DFT results

Q: What does hybrid DFT (HSE06) give for a gallium-for-indium substitution neighboring a fluorine interstitial in bixbyite indium(III) oxide [Ia-3, no. 206] (charge 0, spin 1/2, on the In site with 6 O at a mean 2.18 Å, about C1 symmetry, nucleus: In with 1 F at 2.14 Å and 6 O at 2.15 to 2.27 Å, 2.24 Å from the atom with the most spin)?
A: The quadrupole coupling eQVzz/h of ¹¹⁵In is -103 MHz, the field-gradient asymmetry η is 0.81, the net spin on the atom (in its Voronoi cell) is -0.004 electrons, the net s spin on the atom (in its PAW sphere) is -0.002 electrons, the net p spin on the atom (in its PAW sphere) is -0.004 electrons and the net d spin on the atom (in its PAW sphere) is -0.001 electrons.

Q: What does DD-PBE0 on HSE06 geometries give for an indium-for-gallium substitution neighboring a fluorine interstitial in gallium nitride (charge 0, spin 1/2, about C1 symmetry, nucleus: In with 4 N at 2.12 to 2.14 Å, part of the defect, 3.44 Å from the atom with the most spin) (remark: this charge is never the stable one; the sign means little, as η is near 1)?
A: The quadrupole coupling eQVzz/h of ¹¹⁵In is 84.4 MHz.

Q: What does PBEsol on HSE06 geometries give for In on Sn's site next to In on Sn's site in rutile SnO2 [P42/mnm] (charge 0, spin 1, about Cs symmetry, nucleus: In with 6 O at 2.07 to 2.30 Å, part of the defect, 2.25 Å from the atom with the most spin) (remark: not a gapped ground state in this method)?
A: The quadrupole coupling eQVzz/h of ¹¹⁵In is 177 MHz and the net spin on the atom (in its Voronoi cell) is -0.008 electrons.